First-principles data

We ran GLLB-SC on rhombohedral Li2TaNbO6 in R3 (+2% isotropic strain within the (0001) plane) and found that its calculated energy band gap is 5.9 eV.